Calculated properties

Crystal  Symmetry  Case  Method  Remark  Result
alpha-Al2O3  R-3c  Co on Al's site, net spin 0 μB at charge 0 and 1 μB at charge -1, in a metastable form at charge -1  r2SCAN meta-GGA  a lower electronic state was found; such values missed their lab check  emission FWHM at 0 K for electron capture in charge state 0 0.79 eV; FWHM at 0 K of the luminescence from hole capture by a centre of charge -1 0.74 eV
4H-SiC  -  O–vacancy complex (OC–VC), on the hexagonal site of C and the quasi-cubic site of C, net spin 0 μB at charge +2 and 1 μB at charge +1  HISS  such values missed their lab check  emission FWHM at 0 K for electron capture in charge state +2 0.42 eV; FWHM at 0 K of the luminescence from hole capture by a centre of charge +1 0.41 eV